DFT results

With LAK on r2SCAN geometries, we obtain for a Zn atom (bonded to 5 O; to 4 O without the defect; 3.64 Å from the defect) at an O vacancy (charge 0; the missing O was bonded to 2 Ga and 1 Zn; nearest metals Zn at 1.3 Å, Ga at 1.6 Å, Ga at 2.8 Å, Ga at 3.2 Å and Ga at 3.5 Å) in amorphous GaZnO_x (Ga/Zn = 2/1) (remark: such values missed their lab check; a learned potential made the glass; includes a lasting rearrangement of the glass) a quadrupole coupling C_Q of ⁶⁷Zn of 20.6 MHz.

With LAK on r2SCAN geometries, we obtain for a Zn atom (bonded to 4 O at 1.90 to 2.02 Å) in non-crystalline In–Ga–Zn oxide with [In]:[Ga]:[Zn] = 1:3:6 (non-defective cell, melt-quench realization 7) (remark: such values missed their lab check; a learned potential made the glass) a quadrupole coupling C_Q of ⁶⁷Zn of -15.7 MHz.